Simulation summary

At the HSE06 level, the Ga_{Al}–S_{N} complex in 2H-aluminum nitride (charge 0, spin 1/2, about Cs symmetry, nucleus: N with 3 Al at 1.86 to 1.88 Å and 1 Ga at 1.97 Å, 1.97 Å from the atom with the most spin) shows a ¹⁴N isotropic hyperfine coupling constant of 39.2 MHz, a dipolar hyperfine coupling T of ¹⁴N (A∥ = A_iso + 2T) of 2.72 MHz, a quadrupolar coupling constant C_Q for nitrogen-14 of 0.95 MHz, a nuclear quadrupole coupling asymmetry η of 0.36, a ∫(ρ↑ − ρ↓) dV over the atom's Voronoi cell of 0.066 electrons and a s contribution to the site's PAW-sphere spin magnetisation of 0.013 electrons.